Computed values

compound & space group & system & functional & remark & result \\
\hline
SiO$_{2}$(10-10) [P3$_{2}$21]/InTaO$_{4}$(010) [P2/c] heterojunction & - & - & r²SCAN+rVV10 with HSE06 band edges & - & valence-band offset (SiO$_{2}$ minus InTaO$_{4}$) -0.0625 eV; conduction-band offset (SiO$_{2}$ minus InTaO$_{4}$) 2.44 eV \\
P-3m1 La2O3(0001) on P63/mmc InGaO3(0001) & - & - & r²SCAN+rVV10 with HSE06 band edges & - & valence-band offset (La$_{2}$O$_{3}$ minus InGaO$_{3}$) 2.02 eV; conduction-band offset (La$_{2}$O$_{3}$ minus InGaO$_{3}$) 4.00 eV \\
ErZrIr6 & P4/mmm & partner: Cu(001) & r²SCAN+rVV10 & - & W$_{ad}$ on Cu(001) (r²SCAN+rVV10) 4.03 J/m²; W$_{ad}$/W$_{coh}$ with Cu(001) (r²SCAN+rVV10) 0.99 \\
TaB$_{2}$(10-11) [P6/mmm]/MgB$_{4}$(100) [Pnma] interface & - & - & r²SCAN+rVV10 & - & closest atomic contact across the interface 1.78 Å; interface dipole potential 0.881 eV \\
In$_{0.4375}$Ga$_{0.5625}$As$_{0.9375}$Sb$_{0.0625}$/Al$_{0.5625}$Ga$_{0.4375}$As$_{0.4375}$Sb$_{0.5625}$ heterostructure, pseudomorphic on InP(001) & - & - & HSE06 + SOC & - & conduction-band offset (Al$_{0.5625}$Ga$_{0.4375}$As$_{0.4375}$Sb$_{0.5625}$ minus In$_{0.4375}$Ga$_{0.5625}$As$_{0.9375}$Sb$_{0.0625}$) 1.04 eV; valence-band offset (In$_{0.4375}$Ga$_{0.5625}$As$_{0.9375}$Sb$_{0.0625}$ minus Al$_{0.5625}$Ga$_{0.4375}$As$_{0.4375}$Sb$_{0.5625}$) -0.126 eV; computed bandgap of In$_{0.4375}$Ga$_{0.5625}$As$_{0.9375}$Sb$_{0.0625}$ 0.539 eV; computed bandgap of Al$_{0.5625}$Ga$_{0.4375}$As$_{0.4375}$Sb$_{0.5625}$ 1.45 eV \\
MnGa(001) [P4/mmm]/KTaO$_{3}$(100) [Pm-3m] interface & - & - & r²SCAN+rVV10 & - & closest atomic contact across the interface 1.95 Å \\
Pt$_{3}$Sb electrode on a-Al$_{2}$O$_{3}$ & - & - & r2SCAN meta-GGA & a learned potential made the glass & vacuum WF of the gate electrode with the dielectric removed 4.70 eV; W$_{sep}$ (unrelaxed) 0.347 J/m² \\
P63/mmc Zr(0001) on F-43m AlSb(111)B, fit 2 & - & - & r²SCAN+rVV10 with HSE06 band edges & this method failed a lab check: a barrier's change between two metals on one substrate & Φ$_{Bn}$ 1.20 eV; Φ$_{Bp}$ 0.356 eV \\
Ar(110) [Fm-3m]/Ca$_{3}$SiO(001) [Pnma] interface & - & - & r²SCAN+rVV10 & - & interface separation energy 0.0731 J/m²; closest atomic contact across the interface 3.16 Å; interface dipole potential -0.705 eV \\
Pd(111) [Fm-3m]/Ru$_{7}$B$_{3}$(0001) [P6$_{3}$mc] interface & - & - & r²SCAN+rVV10 & - & interface separation energy 4.29 J/m²; closest atomic contact across the interface 2.50 Å; work function of Pd minus that of Ru$_{7}$B$_{3}$ 0.564 eV \\
NbC(100) [Fm-3m]/Sr$_{4}$P$_{2}$O(001) [I4/mmm] interface & - & - & r²SCAN+rVV10 & this method failed a lab check: work of separation & interface separation energy 0.793 J/m² \\
NdSb(100) [Fm-3m]/CaSe(100) [Fm-3m] interface & - & - & r²SCAN+rVV10 & - & closest atomic contact across the interface 3.11 Å; interface dipole potential 0.503 eV \\
IrRuEr & Imma & - & r2SCAN meta-GGA & - & mean atomic volume 17.4 Å^3/atom \\
Hf3Si2 on GaAs(110) & - & - & r2SCAN meta-GGA & - & areal energy density of the interface 0.875 J/m² \\
P-3m1 MgO2H2(0001) on P-62m CaAgAs(10-10) & - & - & r²SCAN+rVV10 with HSE06 band edges & - & valence-band offset (MgO$_{2}$H$_{2}$ minus CaAgAs) -5.12 eV \\
LaAlO$_{3}$(110) [Pm-3m]/Ta$_{3}$N$_{5}$(001) [Cmcm] interface & - & - & r²SCAN+rVV10 & - & interface separation energy 1.93 J/m²; closest atomic contact across the interface 1.99 Å; interface dipole potential 0.639 eV \\